Computed values

[PBEsol+SOC] Ir2PdPtO8 (space group Immm) (remark: doubtful: it includes the strain energy of another functional's geometry): alloy formation enthalpy from the Cmmm parent compounds IrPdO₄ and IrPtO₄ = -4.331 meV per atom